Calculated properties

[ωB97M-V//r2SCAN+rVV10] alpha-AlF₃ (011̄2), 6-fold coordinated site, ligand transfer F* + B(CH3)3 → CH3* + BF(CH3)2, which hands CH3 to a top Al atom (originally bonded to 6 F), 1.92 nm² surface cell (remark: r2SCAN+rVV10 missed its lab check on barriers; a higher saddle may lie on the way; a more strongly bound state lies off this path; the saddle may be that of another motion): overall barrier (largest rise from any state to a later one, desorption included) = 1.31 eV
[RPBE//rev-vdW-DF2] the reaction cyclo[C(CH3)(SiI3)CHCHCHCH]* → cyclo[C(CH3)(SiI2)CHCHCHCH]* + I* on Si-terminated HfSi(210) (axes b < c < a) (remark: the barrier may be too low, as DFT didn't follow the whole path; it probably has a faster way to split; the top lies below the separated reactants or products): energy of the transition state relative to the gas-phase reactant = -0.12 eV
[optB88-vdW//rev-vdW-DF2] CH₂CH(CH)O* → CH₂CHO* + CH* on Pt(111) (remark: not checked against measurements): reaction energy (each species adsorbed separately) = -1.21 eV
[r2SCAN with half a core hole] amorphous In-Ga-Zn-O (In:Ga:Zn = 3:2:1), O atom (of a hydroxyl; neighbours Zn at 2.05 Å (which has 5 O), In at 2.16 Å (6 O), In at 2.63 Å (6 O); H at 0.975 Å; 0.97 Å from the defect) at interstitial H (charge +1; as a hydroxyl; nearest metals Zn at 2.4 Å, Ga at 2.5 Å, In at 2.6 Å, In at 2.9 Å and Ga at 3.0 Å), spectrum broadened by 1 eV, photon energies calibrated using the experimental ZnO peak (remark: such values missed their lab check; a learned potential made the glass): onset of the O K-edge absorption (where the cross-section reaches 0.25 Mb) = 533.26 eV, centroid of the O K-edge absorption (over 528 to 548 eV) = 539.96 eV, peak energy of the O K-edge absorption (1st of 2 peaks) = 535.5 eV, peak energy of the O K-edge absorption (2nd of 2 peaks) = 540.5 eV
[rev-vdW-DF2] bare WC(0001), ending in W, ordered monolayer of the thiol C8H18S (R-SH → RS* + ½ H2, R = octyl), 5.47 molecules per nm², 2 per cell: number of gauche bonds in the tails = 0 per cell, mean number of bonds to the surface = 3 per molecule, mean bond length from the molecule's S to the surface's W = 2.48 Å
[LAK on r2SCAN geometries] non-crystalline Ga₂O₃, O atom (bonded to 3 Ga at 1.82 to 1.99 Å) (the higher in coupling of 2 such), defect-free quenched configuration #8 (remark: such values missed their lab check; a learned potential made the glass): quadrupole coupling C_Q of ¹⁷O = 5.34 MHz
[r2SCAN] Pca2₁ HfO₂ with 6.25% Ho on cation sites, compensated by vacancies on 1.56% of O sites, zero stress, one Hf₃₀Ho₂O₆₃ special quasirandom structure (SQS) (remark: not checked against measurements): Hill bulk modulus = 213 GPa, Hill shear modulus = 108 GPa
[HSE06 + one-dimensional multiphonon theory] β-Si3N4 (space group P63/m), Ti on Si's site next to a vacancy of N, on the N site with 3 Si neighbours at a mean 1.73 Å, net spin 1 μB at charge 0 and 0 μB at charge -1 (remark: other routes probably dominate; such values missed their lab check badly, and real capture can be far faster): direct multiphonon capture cross-section at 300 K (electron capture at charge 0) = 6.2e-24 cm², direct multiphonon capture cross-section at 150 K (electron capture at charge 0) = 1.6e-24 cm², direct multiphonon capture cross-section at 450 K (electron capture at charge 0) = 3.7e-23 cm², direct multiphonon capture coefficient at 300 K (electron capture at charge 0) = 8.6e-17 cm³/s, activation energy of the capture cross-section near 300 K (electron capture at charge 0) = 0.09 eV
[r2SCAN+rVV10] vacuum-separated HfO₂ (011) slab containing 12 cation planes and constructed from the non-centrosymmetric orthorhombic structure (space group Pca2_1), P ∥ c, OH⁻(ads) on the P+ face and H⁺(ads) on the P− face, 1 of each per 37 Å² cell (remark: not checked against measurements; the bare film is only metastable; sensitive to the arrangement of H): change in ionisation energy from the bare film (from the bulk band edge, mean of both faces) = 0.39 eV
[DD-r2SCAN] C (space group Fd-3m), Al on C's site next to Sn on C's site, in its lowest form at each charge: transition level above valence band (+1/0) = 3.35 eV, pressure coefficient of the transition level's height above the valence band (+1/0) = 10 meV/GPa, pressure coefficient of the transition level's depth below the conduction band (+1/0) = -5 meV/GPa
[r2SCAN ΔSCF on r2SCAN+rVV10 geometries] bare (111)-oriented copper surface, surface Cu atom (bonded to 9 Cu, and to W of the adsorbate; 0.1 Å above the adsorbate-free surface's top heavy atom; one of 3 alike) beside the adsorbed product of the step WCl4* → WCl3* + Cl* (earlier: WCl5 dissociates at its bond to Cl), adsorbed at a surface density of 1.14 × 10¹⁴ per cm² (remark: its lab check passed, but had no case like this; the product may have lower forms): core-level Cu 2p3/2 binding energy (from the Fermi level, calibrated to one measured line) = 932.59 eV, core-level Cu 2p3/2 binding-energy shift (relative to the substrate's own line) = -0.21 eV, initial-state part of the Cu 2p3/2 shift (relative to the substrate's own line) = -0.30 eV, final-state (screening) part of the Cu 2p3/2 shift (relative to the substrate's own line) = 0.09 eV
[LC-ωPBE-D3(BJ)/SMD//B3LYP-D4] Sc-O bond breaking by HF₂⁻(aq) in Sc₂O₃ modeled as a ScF₂(H₂O)-OSc(OH)₂(H₂O) cluster, 3 added explicit waters, c(etchant) = 1 mol/L, via initial addition of the new group to the metal (remark: this method missed its lab check; includes the metal's uptake of water; the metal may hold too few waters; forms with a further bridge, which can be much lower, were left out): Gibbs energy of the third intermediate relative to the separated reactants (with the bond whole and a new group other than water on the metal, 25 °C) = -103.6 kJ/mol, Gibbs energy of the fourth transition state relative to the separated reactants (Sc-O breaks, 25 °C) = -92.1 kJ/mol, Gibbs energy of the product complex relative to the separated reactants (25 °C) = -119.0 kJ/mol
[HSE06] AlN, Au_Al defect, charge -1, spin 1/2, about C3v symmetry, nucleus: Al with 4 N at 1.89 to 1.91 Å, 4.96 Å from the atom with the most spin: quadrupole coupling eQVzz/h of ²⁷Al = 1.56 MHz, field-gradient asymmetry η = 0.00, net spin on the atom (in its Voronoi cell) = 0.006 electrons, net s spin on the atom (in its PAW sphere) = 0.001 electrons, net p spin on the atom (in its PAW sphere) = 0.003 electrons, net d spin on the atom (in its PAW sphere) = 0.001 electrons
[HISS] quartz (SiO₂) (space group P3₂21, no. 154), (Ge_Si + Sn_Si) complex, spin state with total moment 0 μB for defect charge 0 and 1 μB for defect charge -1 (remark: the same atoms are lower as another defect; such values missed their lab check): relaxation energy (charge 0, from the geometry of charge -1) = 2.26 eV, relaxation energy (charge -1, from the geometry of charge 0) = 1.73 eV
[LAK on r2SCAN geometries] AlAs (F-43m) with Mg on 6.25% of the Al sites (1.4×10²¹ cm⁻³), periodic array of neutral dopants, at the undoped r2SCAN lattice, no spin-orbit coupling (remark: not checked against measurements): Fermi level below the valence band edge (undoped host with as many holes in jellium) = 0.230 eV
[RPBE] single Bi adatom at an A step (with a square microfacet) of Zn(0001) (remark: the same calculation in r2SCAN+rVV10 missed its lab check on metal adatoms): adsorption energy at the step's foot, from the free atom (negative if bound) = -2.459 eV